Simulation summary

a fit to the RPA's screening (on r2SCAN's bands) predicts that ScAgCs₂Cl₆ [Fm3̄m, cubic] has an inverse range of the screening of 1.27 Å⁻¹. a fit to the RPA's screening (on r2SCAN's bands) gives MgHg3S4 [P-43m] an inverse range of the screening of 1.20 Å⁻¹. a fit to the RPA's screening (on r2SCAN's bands) predicts that CuYSe₂ [P3m1, trigonal] has an inverse range of the screening of 1.26 Å⁻¹. a fit to the RPA's screening (on r2SCAN's bands) predicts that BeGeN2 [Pmc21] has an inverse range of the screening of 1.47 Å⁻¹. a fit to the RPA's screening (on r2SCAN's bands) predicts that Cs2AgYCl6 [Fm-3m] has an inverse range of the screening of 1.26 Å⁻¹. a fit to the RPA's screening (on r2SCAN's bands) gives Y₂BaTe₄ [Pnma, orthorhombic] an inverse range of the screening of 1.18 Å⁻¹. a fit to the RPA's screening (on r2SCAN's bands) gives MgIn2O4 [Imma] an inverse range of the screening of 1.38 Å⁻¹. a fit to the RPA's screening (on r2SCAN's bands) predicts that AlSi₂C₂N [Cmc2₁, orthorhombic] has an inverse range of the screening of 1.42 Å⁻¹. a fit to the RPA's screening (on r2SCAN's bands) predicts that InLiO₂ [R3̄m, rhombohedral] has an inverse range of the screening of 1.41 Å⁻¹. a fit to the RPA's screening (on r2SCAN's bands) gives NaAgScInO4 [P21/m] an inverse range of the screening of 1.37 Å⁻¹. a fit to the RPA's screening (on r2SCAN's bands) predicts that KCaBiF6 [Cmcm] has an inverse range of the screening of 1.38 Å⁻¹. a fit to the RPA's screening (on r2SCAN's bands) gives Sn₂NaF₅ [P4₂/nbc, tetragonal] an inverse range of the screening of 1.23 Å⁻¹. a fit to the RPA's screening (on r2SCAN's bands) gives SnCsF₃ [R3m, rhombohedral] an inverse range of the screening of 1.24 Å⁻¹. a fit to the RPA's screening (on r2SCAN's bands) gives AgBa₂Li₂AsTe₂ [P3̄m1, trigonal] an inverse range of the screening of 1.15 Å⁻¹. a fit to the RPA's screening (on r2SCAN's bands) gives B₁₀O₉N₄ [Amm2, orthorhombic] an inverse range of the screening of 1.31 Å⁻¹. a fit to the RPA's screening (on r2SCAN's bands) predicts that Al₄SiO₈ [C2/m, monoclinic] has an inverse range of the screening of 1.47 Å⁻¹.